DFT results

Si, point defect Ge<sub>Si</sub>, most favourable atomic arrangement for each defect charge by r²SCAN => V<sub>rel</sub> (q = 0) 2.2 Å³, slope of the defect formation energy versus biaxial strain in the (001) plane (tensile positive) for charge state 0 -17 meV/%, strain coefficient of the formation energy for uniaxial stress along [110], tension positive, charge state q = 0 -8 meV/%
Ta (Im-3m, No. 229), Si<sub>Ta</sub>-V<sub>Ta</sub> pair, at the global minimum of its migration energy profile by r²SCAN (remark: a rival form or path lies close; the same calculation in PBEsol missed its lab check) => trace of the relaxation volume tensor -13.9 Å³
AlN, point defect Os<sub>Al</sub>, most favourable atomic arrangement for each defect charge by DD-r²SCAN (remark: not checked against measurements) => charge-state -1 relaxation volume, Fermi level pinned to the valence band edge 6.5 Å³, ΔV<sub>rel</sub> (q = -1, E<sub>F</sub> = E<sub>C</sub>) -0.5 Å³, strain derivative of the defect formation energy, dE_f/dε, for biaxial tension in the (001) plane, q = -1, E<sub>F</sub> at the VBM -376 meV/%, strain derivative of the defect formation energy under uniaxial tension along [100], charge state -1, Fermi level at the VBM -134 meV/%
baddeleyite-type HfO<sub>2</sub>, F<sub>O</sub>-H<sub>i</sub> pair, most favourable atomic arrangement for each defect charge by DD-r²SCAN (remark: not checked against measurements) => charge-state -2 relaxation volume, Fermi level pinned to the valence band edge 8.1 Å³, ΔV<sub>rel</sub> (q = -2, E<sub>F</sub> = E<sub>C</sub>) 5.6 Å³, strain derivative of the defect formation energy, dE_f/dε, for biaxial tension in the (001) plane, q = -2, E<sub>F</sub> at the VBM -198 meV/%, strain derivative of the defect formation energy under uniaxial tension along [100], charge state -2, Fermi level at the VBM -150 meV/%
α-Al<sub>2</sub>O<sub>3</sub>, point defect Rh<sub>Al</sub>, most favourable atomic arrangement for each defect charge by DD-r²SCAN (remark: not checked against measurements) => V<sub>rel</sub> (q = 0) 5.4 Å³, slope of the defect formation energy versus biaxial strain in the (001) plane (tensile positive) for charge state 0 -150 meV/%, strain coefficient of the formation energy for uniaxial stress along [100], tension positive, charge state q = 0 -53 meV/%
Ir (Fm-3m, No. 225), substitutional H (H_Ir) in the off-centre configuration by r²SCAN => Ω<sub>rel</sub> (supercell size: 216 sites) -3.8 Å³, shortest defect–Ir distance 1.84 Å, Δr(H), displacement of the defect atom from the site centre 1.27 Å, Bader charge on the H point-defect atom -0.07 e
Al3Zr (I4/mmm), interstitial H, D023 structure by r²SCAN => Ω<sub>rel</sub> (supercell size: 200 sites) 1.7 Å³, shortest defect–Zr distance 1.95 Å, Bader charge on the H point-defect atom -1.14 e
Al (Fm-3m), As on Al's site by r²SCAN => Ω<sub>rel</sub> (supercell size: 216 sites) 3.4 Å³, shortest defect–Al distance 2.85 Å
3C-SiC (F-43m), B on C's site next to N on C's site, in its lowest form at each charge by HSE (remark: not checked against measurements) => charge-state +1 relaxation volume, Fermi level pinned to the valence band edge 1.9 Å³, ΔV<sub>rel</sub> (q = +1, E<sub>F</sub> = E<sub>C</sub>) 1.5 Å³, min. slope of formation energy vs. (001) biaxial tensile strain across orientational variants of the defect, q = +1, E<sub>F</sub> = VBM -62 meV/%, largest (most positive) strain derivative of the formation energy among defect orientations, (001) biaxial tension, charge state +1, Fermi level at the valence band maximum 15 meV/%, rate of change of the formation energy with uniaxial-stress tensile strain along [110], q = +1, Fermi energy at the valence band edge, lowest value over orientations -34 meV/%, maximum strain derivative of the defect formation energy over orientations, uniaxial tension along [110], charge state +1, Fermi level at the VBM 50 meV/%
zincblende Si<sub>0.5</sub>Ge<sub>0.5</sub>, point defect Ge<sub>i</sub>, chemically ordered alloy, most stable configuration at every charge state by r²SCAN (remark: not checked against measurements) => charge-state +2 relaxation volume, Fermi level pinned to the valence band edge 20.2 Å³, ΔV<sub>rel</sub> (q = +2, E<sub>F</sub> = E<sub>C</sub>) 14.6 Å³, strain derivative of the defect formation energy, dE_f/dε, for biaxial tension in the (001) plane, q = +2, E<sub>F</sub> at the VBM -138 meV/%, strain derivative of the defect formation energy under uniaxial tension along [110], charge state +2, Fermi level at the VBM -67 meV/%
rutile GeO2 (P42/mnm), Ag on Ge's site, in its lowest form at each charge by r²SCAN (remark: not checked against measurements) => charge-state -1 relaxation volume, Fermi level pinned to the valence band edge 10.2 Å³, ΔV<sub>rel</sub> (q = -1, E<sub>F</sub> = E<sub>C</sub>) 1.9 Å³
Au (Fm-3m, No. 225), point defect Ru<sub>Au</sub> by r²SCAN (remark: it's magnetic in only some functionals) => Ω<sub>rel</sub> (supercell size: 216 sites) -2.6 Å³, shortest defect–Au distance 2.88 Å, Bader charge on the Ru point-defect atom 0.46 e, local magnetic moment of the Ru defect atom, positive when parallel to the cell's total moment 1.83 Bohr magnetons
HfZrO4 (Pc), Si on Hf's site next to interstitial H, an ordered alloy, in its lowest form at each charge by HSE (remark: not checked against measurements) => charge-state +1 relaxation volume, Fermi level pinned to the valence band edge -1.1 Å³, ΔV<sub>rel</sub> (q = +1, E<sub>F</sub> = E<sub>C</sub>) 0.7 Å³, strain derivative of the defect formation energy, dE_f/dε, for biaxial tension in the (001) plane, q = +1, E<sub>F</sub> at the VBM 3 meV/%, strain derivative of the defect formation energy under uniaxial tension along [100], charge state +1, Fermi level at the VBM -113 meV/%
ZnO, N<sub>O</sub>-V<sub>O</sub> pair, most favourable atomic arrangement for each defect charge by DD-r²SCAN (remark: not checked against measurements) => charge-state +1 relaxation volume, Fermi level pinned to the valence band edge 12.1 Å³, ΔV<sub>rel</sub> (q = +1, E<sub>F</sub> = E<sub>C</sub>) 14.6 Å³, strain derivative of the defect formation energy, dE_f/dε, for biaxial tension in the (001) plane, q = +1, E<sub>F</sub> at the VBM -157 meV/%, rate of change of the formation energy with uniaxial-stress tensile strain along [100], q = +1, Fermi energy at the valence band edge, lowest value over orientations -46 meV/%, maximum strain derivative of the defect formation energy over orientations, uniaxial tension along [100], charge state +1, Fermi level at the VBM -36 meV/%
TiSi2 (Fddd), Ti vacancy at the stacking fault on (001), with a shift of 1/4[110], axes b < a < c by r²SCAN => defect relaxation volume away from the fault, in the bulk-like region -3.4 Å³
cubic Y2O3 (Ia-3), interstitial Cl, in the lowest form on its migration path by r²SCAN (remark: a rival form or path lies close; not checked against measurements) => charge-state -1 relaxation volume, Fermi level pinned to the valence band edge 18.4 Å³, ΔV<sub>rel</sub> (q = -1, E<sub>F</sub> = E<sub>C</sub>) 14.1 Å³